Nb(CF3)Cl4⁻(g) → Nb(CF3)Cl3(g) + Cl⁻(g)
functional: ωB97M-V//ωB97X-D3(BJ)
remark: not checked against measurements
ΔE_diss(0 K): 2.86 eV

c-Si, gallium–sulfur defect pair (GaSi–SSi), spin state with total moment 0 μB for defect charge +1 and 1 μB for defect charge 0
functional: HISS
remark: such values missed their lab check
emission bandwidth at 0 K for electron capture by a center of charge +1: 0.06 eV
spectral width of the emission at T = 0 K (h⁺ capture, initial q = 0): 0.08 eV